Crystal & Space group & System & Theory & Remark & Result \\
\hline
titanium zinc nitride Ti$_{3}$ZnN & #194 & - & PET-OMat-S (machine-learned potential) & - & formation energy -0.8 eV per atom \\
chromium copper telluride CrCuTe$_{4}$ & #10 & -1.5% biaxial strain parallel to (100) & MACE-MPA-0 (machine-learned potential) & without LO-TO splitting & highest-frequency Γ mode without LO–TO splitting 211 cm^-1 \\